formula; space group; functional; net spin moment [Bohr magnetons per atom]
Nb₂SbO₇F; Cmmm; r2SCAN+rVV10; 0.00
Sn₃(PO₄)F₃; R3; r2SCAN+rVV10; 0.00